Computed values

Q: What does PET-MAD-S 1.6 (machine-learned potential) give for the (110) Fr2ScInCl6 surface (space group Fm-3m, cubic) (thickness t = 15.4 Å)?
A: The surface energy is 0.15 J/m2.